Calculated properties

| formula | space group | case | theory | remark | result |
|---|---|---|---|---|---|
| magnesium cadmium lead oxide (MgCdPbO4) | Imma, No. 74 | - | PBE+D3(BJ) | doubtful | DOS near EF (about ±0.4 eV) 0.046 states/eV per atom |
| Al4N3P | P3m1, No. 156 | phosphorus-site germanium, 1 in every 4 substituted | PBE+D3 | - | DOS near EF (about ±0.4 eV) 0.117 states/eV per atom |
| molybdenum tungsten nitride (MoW2N3) | P31c, No. 159 | tungsten-site tin (site 1 of 2), 1 in every 12 substituted | DFT (PBEsol) | - | DOS near EF (about ±0.4 eV) 0.456 states/eV per atom |
| ZrMo2 Laves phase | - | zirconium-site hafnium, 25% Hf-doped | DFT-LDA | - | DOS near EF (about ±0.4 eV) 0.614 states/eV per atom |
| W-Al compound WAl5 | P6322, No. 182 | - | DFT (PBEsol) | - | DOS near EF (about ±0.4 eV) 0.185 states/eV per atom |
| TiN | I4/mmm | neutral N vacancy, under +3% of biaxial strain in the (001) plane, 32-atom cell | DFT (PBE) | - | DOS near EF (about ±0.4 eV) 0.457 states/eV per atom |
| InB2PAs2 | P3m1, No. 156 | boron-site zinc (next to 4 As), 1 in every 8 substituted | DFT-LDA | - | DOS near EF (about ±0.4 eV) 0.130 states/eV per atom |
| InGa6As2Sb5 | R3m, No. 160 | - | r2SCAN meta-GGA | - | DOS near EF (about ±0.4 eV) 0.040 states/eV per atom |
| germanium-IV | - | substitutional antimony impurity, 3.12% Sb-doped | DFT (PBEsol) | doubtful | DOS near EF (about ±0.4 eV) 0.262 states/eV per atom |
| Si2GeC | P63mc, No. 186 | - | DFT (PBE) | - | DOS near EF (about ±0.4 eV) 0.193 states/eV per atom |
| Fe3Co2Ni7 | Pmm2 | Pt substituting for Ni (site 4 of 7), 14.3% Pt | WC | - | DOS near EF (about ±0.4 eV) 0.815 states/eV per atom; spin polarisation near the Fermi level -45.60 %; total magnetic moment per cell 15.73 μ_B; largest single-site spin moment (m_max) 2.904 μ_B |
| TaNb2CN2 | C2 | under +2.4% of biaxial strain in the (100) plane (on the ordered crystal's own axes) | revTPSS | - | DOS near EF (about ±0.4 eV) 0.415 states/eV per atom |
| yttrium thorium phosphide (YTh3P8) | Pm, No. 6 | - | r2SCAN meta-GGA | - | DOS near EF (about ±0.4 eV) 0.365 states/eV per atom |
| Ga4NAs3 | Cm | Ge substituting for As (site 2 of 3), 16.7% Ge | DFT-LDA | - | DOS near EF (about ±0.4 eV) 0.152 states/eV per atom |
| W2MoVS8 | Pmm2 | - | PBE+D3(BJ) | - | DOS near EF (about ±0.4 eV) 0.243 states/eV per atom |
| AgPb | Pm-3m | neutral Ag vacancy, 32-atom cell | DFT (PBE) | - | DOS near EF (about ±0.4 eV) 0.400 states/eV per atom |
| Ta3Se5S | - | sheet | DFT (PBEsol) | doubtful | DOS near EF (about ±0.4 eV) 0.469 states/eV per atom |
| indium metal | R-3m, No. 166 | - | r2SCAN meta-GGA | - | DOS near EF (about ±0.4 eV) 0.430 states/eV per atom |
| tantalum manganese antimonide (Ta3Mn3Sb2) | Pmm2, No. 25 | - | vdW-DF | - | DOS near EF (about ±0.4 eV) 0.765 states/eV per atom; spin polarisation near the Fermi level 14.67 %; largest single-site spin moment (m_max) 2.396 μ_B |
| Mn2NiCuSb2 | P-4m2 | - | DFT (PBE) | - | DOS near EF (about ±0.4 eV) 0.367 states/eV per atom; spin polarisation near the Fermi level -0.78 %; largest single-site spin moment (m_max) 3.756 μ_B |
| scandium monosulphide | R-3m, No. 166 | biaxially strained by +3% in the (111) plane | DFT (PBE) | - | DOS near EF (about ±0.4 eV) 0.554 states/eV per atom |
| Pd-Ag-Sn compound Pd2AgSn2 | P3m1, No. 156 | neutral palladium vacancy (next to 3 Ag, 3 Pd and 5 Sn), 30-atom simulation cell | rSCAN | - | DOS near EF (about ±0.4 eV) 0.313 states/eV per atom |
| Cr4GaAlC2 | P-6m2 | Cd substituting for Al, 1 in 4 | DFT (PBEsol) | - | DOS near EF (about ±0.4 eV) 0.859 states/eV per atom |
| chromium titanium sulfide (CrTiS4) | Cmmm, No. 65 | neutral chromium vacancy, 24-atom simulation cell | vdW-DF-C09 | - | DOS near EF (about ±0.4 eV) 0.525 states/eV per atom; spin polarisation near the Fermi level 36.69 %; total magnetic moment per cell 3.046 μ_B; largest single-site spin moment (m_max) 2.153 μ_B |
| niobium tungsten molybdenum sulfide (NbWMo2S8) | Pmm2, No. 25 | sulfur-site bromine (next to 1 Mo and 2 Nb), 1 in every 16 substituted | vdW-DF-C09 | - | DOS near EF (about ±0.4 eV) 0.196 states/eV per atom |
| Au-Al compound AuAl | P21/m, No. 11 | (010) facet, 7.0-Å-thick slab | DFT (PBE) | - | DOS near EF (about ±0.4 eV) 0.335 states/eV per atom |
| K | Fm-3m | - | DFT (PBEsol) | - | DOS near EF (about ±0.4 eV) 0.754 states/eV per atom |
| GeSi3C3Sn | Pmm2, No. 25 | neutral tin vacancy, 32-atom simulation cell | GFN1-xTB (tight binding) | - | DOS near EF (about ±0.4 eV) 0.177 states/eV per atom |
| Ni6AlBi | P4/mmm | - | DFT (PBEsol) | doubtful | DOS near EF (about ±0.4 eV) 0.652 states/eV per atom |
| Si6C5Ge | Cm, No. 8 | silicon-site gallium (site 2 of 6), 16.7% Ga-doped | DFT (PBE) | - | DOS near EF (about ±0.4 eV) 0.089 states/eV per atom |
| tantalum tungsten molybdenum sulfide (TaWMo2S8) | P-6m2, No. 187 | neutral sulfur vacancy (site 4 of 4), 36-atom simulation cell | DFT-LDA | doubtful | DOS near EF (about ±0.4 eV) 0.214 states/eV per atom |
| Ga2NAs | R3m | - | revPBE+D3(BJ) | - | DOS near EF (about ±0.4 eV) 0.143 states/eV per atom |